HSE06 at r²SCAN's lattice predicts that P on Si's site next to Ti on Si's site in beta-Si3N4 in P63/m (charge 0, C1 symmetry) has a d_min(P–N) at the defect of 1.583 angstrom.